{"formula": "CrZr6Br12", "sg": "R-3, rhombohedral", "case": "(0001) surface, spin-restricted", "xc": "r2SCAN", "surface energy σ [J m-2]": 0.09}
{"formula": "LiMg2Al9Sb8Te4", "sg": "I222, orthorhombic", "xc": "r2SCAN+rVV10", "ΔEf [eV atom⁻¹]": -0.42}